Q: What does r2SCAN+rVV10 give for the reaction SiHCl(g) → SiHCl* (addition to dangling bonds; the Si atom bridges the two sites) at two neighbouring rebonded atoms at a step's foot (bare Si and bare Si) on clean Si(001)-2×1 with rebonded SB steps (4.73 nm² cell) (remark: not checked against measurements; a structure isn't fully relaxed; the steps were kept buckled, though a level form with spins is lower in some methods)?
A: The product energy referenced to the separated reactants is -3.65 eV.

Q: What does rev-vdW-DF2//r2SCAN+rVV10 give for the reaction [C6H6N]* + Ru(cymene)(chd) → [C6H6N]Ru(cymene)* + chd (Ru(cymene)(chd) = (1,3-cyclohexadiene)(p-cymene)ruthenium) at a full inhibitor layer of aniline (bound by aniline → C6H6N* + ½ H2; 1.9 per nm²), less one molecule per cell, on pristine Ru(0001) (1.57 nm² periodic slab model) (remark: not checked against measurements; the separated products may be too high)?
A: The overall reaction energy, separated reactants to separated products is -0.84 eV.

Q: What does HSE06-D3(BJ)//r2SCAN+rVV10 give for the reaction O-H* + Mo(NtBu)2(NMe2)2 → O-Mo(NtBu)2(NMe2)* + HNMe2 (Mo(NtBu)2(NMe2)2 = bis(tert-butylimido)bis(dimethylamido)molybdenum) on amorphous SiO2 surface bearing 4.1 OH groups per nm² (1.45 nm² periodic slab model) (remark: not checked against measurements; one patch of a glass that a learned potential made; the slab has a lower form)?
A: The ΔE, separated reactants → adsorbed products is -2.22 eV, the overall reaction energy, separated reactants to separated products is -1.62 eV and the product desorption energy is 0.60 eV.

Task: estimate the optB88-vdW//rev-vdW-DF2 result for MoO2Br(a) → MoO2(a) + Br(a) on the Mo(321) facet (remark: this method puts whole depositions too far uphill).
Answer: ΔE of reaction with adsorbates at infinite separation -0.84 eV

Task: estimate the RPBE//rev-vdW-DF2 result for CHNHCHC(a) → CCHNHC(a) + H(a) on the Ni(111) facet (remark: not checked against measurements).
Answer: ΔE of reaction with adsorbates at infinite separation -0.28 eV

Task: estimate the r2SCAN+rVV10//rev-vdW-DF2 result for the reaction Ir(CH2CHCHCH2)(Cp)* + O* → Ir(CH2CHCHCH2)* + cyclo[CH(O)CHCHCHCH]* on Ir(211) (remark: this method puts whole depositions too far uphill).
Answer: ΔE of reaction with adsorbates at infinite separation -0.99 eV

Task: estimate the r2SCAN+rVV10//rev-vdW-DF2 result for the reaction chain-C6* → CCCCC* + C* on Al-terminated γ-TiAl(110) (chain-C6: a chain of bare carbon atoms) (remark: not checked against measurements; the slab's lower magnetic state isn't used).
Answer: ΔE of reaction with adsorbates at infinite separation -0.38 eV

Q: What does RPBE//rev-vdW-DF2 give for RhCl(PF3)2(a) → Rh(PF3)2(a) + Cl(a) on the Rh(111) facet (remark: this method puts whole depositions too far uphill)?
A: The ΔE of reaction with adsorbates at infinite separation is -0.27 eV.

Task: estimate the r2SCAN+rVV10 result for the ligand transfer F* + SiCl2(CH3)2 → Cl* + SiFCl(CH3)2, which hands Cl to a top Hf atom (originally bonded to 5 F and 3 O) on fluorinated m-HfO2(-111) with 18.3 F/nm² (in-plane supercell area: 1.31 nm2) (remark: not checked against measurements; the ligand ends on another atom; the starting site has a lower form; the surface is metastable, as it has a lower form).
Answer: overall reaction energy, separated reactants to separated products -0.02 eV

Q: What does optB88-vdW//rev-vdW-DF2 give for *Ni(CO) → *Ni + *CO on NiSi(111), Ni/Si-terminated (remark: this method puts whole depositions too far uphill)?
A: The ΔE of reaction with adsorbates at infinite separation is 0.83 eV.

Task: estimate the r2SCAN+rVV10//rev-vdW-DF2 result for the elementary step CH2C(CH)N* + * → CH2CCH* + N* on θ-CuAl2(001) with Al termination (remark: not checked against measurements; the surface itself rearranges).
Answer: ΔE of reaction with adsorbates at infinite separation -0.68 eV

Task: estimate the RPBE//r2SCAN+rVV10 result for the reaction H* + H* → H2(g) (recombinative desorption) at neighbouring atoms of two dimers in one row (Si-H and Ge-H) on otherwise clean Si(001)-2×1 (2.36 nm² cell) (remark: not checked against measurements; the reference surface relaxed to a lower form).
Answer: reaction energy with products at infinite separation 0.86 eV, ΔE(ads. products), pre-desorption reaction energy 0.88 eV and E_des of the gaseous product -0.02 eV

Task: estimate the ωB97M-V//r2SCAN+rVV10 result for the reaction SiHSiH3(g) + H* → SiH2(SiH3)* (insertion in a surface bond) at a surface Ge atom on hydrogen-covered germanium (111) surface (1.25 nm² simulation cell) (remark: not checked against measurements; a structure isn't fully relaxed).
Answer: product energy referenced to the separated reactants -2.94 eV

Task: estimate the optB88-vdW//rev-vdW-DF2 result for the elementary step TiF4* → TiF3* + F* at the N/Ti-terminated (100) surface of TiN (remark: this method puts whole depositions too far uphill).
Answer: ΔE of reaction with adsorbates at infinite separation 1.21 eV

Task: estimate the optB88-vdW//rev-vdW-DF2 result for OSiO(a) → SiO(a) + O(a) on the Si-terminated (10-12) face of TaSi2 (remark: not checked against measurements; the surface itself rearranges).
Answer: ΔE of reaction with adsorbates at infinite separation -0.30 eV

Q: What does rev-vdW-DF2 give for the dissociation step CHC(CH)CH(a) → CHCCH(a) + CH(a) on the Si-terminated (10-11) slab of hexagonal MoSi2 (remark: not checked against measurements)?
A: The ΔE of reaction with adsorbates at infinite separation is 0.02 eV.

Q: What does optB88-vdW//r2SCAN+rVV10 give for the reaction HfCp(NMe2)3 → C11H22HfN3* + H* (by C-H scission; HfCp(NMe2)3 = (cyclopentadienyl)tris(dimethylamido)hafnium) at a full inhibitor layer of hexafluoroacetylacetone (enol) (bound by Hhfac → C5HO2F6* + ½ H2; 2.0 per nm²) on bare W(110) (1.48 nm² cell) (remark: not checked against measurements; a product has no bond to the surface, and might desorb)?
A: The ΔE, separated reactants → adsorbed products is -1.66 eV.

Q: What does rev-vdW-DF2 give for the elementary step Al(C2H5)F* → Al(C2H5)* + F* at the Al/Ni-terminated (110) surface of NiAl (remark: this method puts whole depositions too far uphill)?
A: The ΔE of reaction with adsorbates at infinite separation is 0.81 eV.

Task: estimate the r2SCAN+rVV10//rev-vdW-DF2 result for SiH2OC(CH3)(CHC(CH3)(O))(ads) → acac(ads) + SiH2(ads) on CoSi(100) (Co/Si-terminated) (acac: acetylacetonate) (remark: not checked against measurements; the slab's lower magnetic state isn't used).
Answer: ΔE of reaction with adsorbates at infinite separation 0.54 eV

Task: estimate the rev-vdW-DF2 result for the step SiH4* + Cl* → SiH3* + HCl* on NbSi2(10-12) with Si termination (remark: not checked against measurements).
Answer: ΔE of reaction with adsorbates at infinite separation 1.16 eV

Q: What does RPBE//r2SCAN+rVV10 give for the reaction pyridine → C5H4N* + H* (by C-H scission) on bare C54-phase TiSi2(001) (1.57 nm² periodic slab model) (remark: not checked against measurements; other bonds change too; the slab has a lower form)?
A: The ΔE, separated reactants → adsorbed products is -0.50 eV.

Task: estimate the ωB97M-V//r2SCAN+rVV10 result for the reaction O-H* + HfCpCl3 → O-HfCl3* + CpH (HfCpCl3 = trichloro(cyclopentadienyl)hafnium) on β-phase Si3N4(0001) covered by 6.0 OH and 6.0 NH per nm² (1.50 nm² periodic slab model) (remark: not checked against measurements; the slab has a lower form).
Answer: ΔE, separated reactants → adsorbed products -0.54 eV, overall reaction energy, separated reactants to separated products 0.08 eV and product desorption energy 0.62 eV

Q: What does rev-vdW-DF2//r2SCAN+rVV10 give for the reaction MoCl5 → MoCl4* + Cl* at a full inhibitor layer of methanethiol (bound by MeSH + OH* → CH3S* + H2O; 4.5 per nm²) on amorphous Al2O3 surface bearing 7.2 OH groups per nm² (1.11 nm² periodic slab model) (remark: not checked against measurements; in the adsorbed product the ligand only bridges to the surface; one patch of a glass that a learned potential made; the slab has a lower form)?
A: The ΔE, separated reactants → adsorbed products is 0.59 eV.

Task: estimate the rev-vdW-DF2 result for cyclo[CH(SiI2)CHCHCHCH]* -> (Cp)* + SiI2* on Si-terminated Mo3Si(110) (remark: not checked against measurements).
Answer: ΔE of reaction with adsorbates at infinite separation 0.25 eV